First-principles data

With rev-vdW-DF2, we obtain for RhCp(CO)2 adsorbed on Rh(111) precovered with 5.1 O per nm² (simulation cell of 1.57 nm² in the surface plane) a shortest adsorbate-surface Rh-Rh bond length of 2.61 Å, a d(C_ads–Rh_surf), shortest of 1.94 Å, a longest Rh–C bond in the adsorbed species of 2.31 Å, a r_max(C–C), adsorbate-internal bonds of 1.44 Å and an intramolecular C–O bond length of the adsorbed species of 1.18 Å.